Calculated properties

formula; space group; functional; Frohlich binding (hole) [meV]; Frohlich binding (electron) [meV]
B3 beryllium selenide; -; r²SCAN; 36; 28
monoclinic Al2As4Sr3; C2/c, No. 15; r²SCAN; 22; 31
B1 zinc oxide; -; r²SCAN; 174; 73
monoclinic Al2Cu3GaSe6; C2, No. 5; r²SCAN; 15; 7
FeSi-type RuSi; P213; r²SCAN; 9; 11